Computed values

| Compound | Case | Method | Ionization potential [eV] |
|---|---|---|---|
| anti-PbCl2-type caesium sulphide (110) surface | d_slab = 13.5 Å | HSE03 | 3.0 |